{"compound": "tetragonal Ba-Ga compound Ba2Ga", "space_group": "I4/mcm", "method": "PET-MAD-S 1.6 (machine-learned potential)", "shear modulus (Hill average) [GPa]": 10.43, "Young's modulus (Hill average) [GPa]": 26.08, "elastic constant C11 [GPa]": 31.87, "elastic constant C12 [GPa]": 13.56, "elastic constant C13 [GPa]": 7.76, "elastic constant C33 [GPa]": 34.81}
{"compound": "Ta3NbC2N2", "space_group": "Pmm2", "method": "PET-OMat-S (machine-learned potential)", "shear modulus (Hill average) [GPa]": 177.4, "Young's modulus (Hill average) [GPa]": 445.7, "Poisson's ratio (Hill average)": 0.256, "longitudinal speed of sound in a polycrystal [km/s]": 6.542, "transverse speed of sound in a polycrystal [km/s]": 3.747, "elastic Debye temperature [K]": 552.4}